crystal & space group & case & functional & remark & result \\
\hline
Fe3Co2Ni & P4/mmm & +1.8% shear strain between [100] and [001] & EAM (force field) & - & strain energy per atom 1.390 meV atom⁻¹; shearing stress (τ) 2.165 GPa \\
SiGe & P3m1 & -0.5% uniaxial strain along [1-100] & Tersoff (force field) & - & strain energy per atom 0.243 meV atom⁻¹; uniaxial stress σ (positive in tension) -0.727 GPa \\
LuFe₆Ge₃Si₃ & #187 & +0.8% strain applied along the [0001] axis & SevenNet-l3i5 (machine-learned potential) & - & strain energy per atom 0.894 meV atom⁻¹; uniaxial stress σ (positive in tension) 2.702 GPa \\
CoNiSi₂As₂ & #160 & +1.2% [11̄00]/[112̄0] shear strain & PET-OMat-S (machine-learned potential) & - & strain energy per atom 0.081 meV atom⁻¹; shearing stress (τ) 0.144 GPa \\
Na3LiNb4O12 & C2 & +0.75% biaxial strain in the (001) plane & DFT-PBEsol & - & strain energy per atom 1.138 meV atom⁻¹; direction-averaged in-plane stress σip (positive for tension) 1.806 GPa \\
ordered CdS₀.₅Se₀.₅ & #160 & +1.5% biaxial strain parallel to (0001), zero out-of-plane strain & SevenNet-l3i5 (machine-learned potential) & - & strain energy per atom 4.286 meV atom⁻¹; direction-averaged in-plane stress σip (positive for tension) 1.586 GPa \\
ordered AlTe₀.₂₅Se₀.₅S₀.₂₅ & #156 & uniaxially strained by +1.6% along [11̄00], zero transverse strain & SevenNet-l3i5+D3(BJ) (machine-learned potential) & - & strain energy per atom 1.487 meV atom⁻¹; uniaxial stress σ (positive in tension) 1.123 GPa \\
Ba₂CaTi₃O₉ & #65 & +1.2% [001]/[100] shear strain & DFT-r2SCAN & - & strain energy per atom 0.674 meV atom⁻¹; shearing stress (τ) 1.463 GPa \\
BaPt₅ & #191 & -1.5% biaxial strain parallel to (0001), zero out-of-plane strain & DFT-r2SCAN & doubtful & strain energy per atom 9.776 meV atom⁻¹ \\
LiNa₂CuSe₂ & #187 & biaxially strained by -1% in the (0001) plane & DFT-r2SCAN & - & strain energy per atom 1.602 meV atom⁻¹; direction-averaged in-plane stress σip (positive for tension) -1.315 GPa \\
ordered Sc₀.₈Al₀.₂N & #71 & biaxially strained by +1.5% in the (001) plane & DFT-PBEsol & - & strain energy per atom 7.047 meV atom⁻¹; direction-averaged in-plane stress σip (positive for tension) 7.131 GPa \\
ordered Mg₀.₂₅Zn₀.₅Hg₀.₂₅Se & #25 & biaxially strained by +0.5% in the (001) plane & MACE-MPA-0 (machine-learned potential) & - & strain energy per atom 0.201 meV atom⁻¹; direction-averaged in-plane stress σip (positive for tension) 0.244 GPa \\
CoRuGeSi & #99 & biaxially strained by -2% in the (110) plane & MACE-MPA-0 (machine-learned potential) & - & strain energy per atom 13.32 meV atom⁻¹; direction-averaged in-plane stress σip (positive for tension) -8.573 GPa \\
CuIn₄ & #139 & +1% strain applied along the [001] axis & DFT-PBE & doubtful & strain energy per atom 0.109 meV atom⁻¹ \\
ordered In₀.₇₅Ga₀.₂₅Se₀.₅S₀.₅ & #156 & biaxially strained by -3% in the (0001) plane & PBE+D3(BJ) & - & strain energy per atom 14.78 meV atom⁻¹; direction-averaged in-plane stress σip (positive for tension) -3.056 GPa \\
MgZn4O5 & C2/m & -1.5% biaxial strain in the (001) plane, other dimensions held & MACE-MPA-0+D3(BJ) (machine-learned potential) & - & strain energy per atom 6.038 meV atom⁻¹; direction-averaged in-plane stress σip (positive for tension) -6.788 GPa \\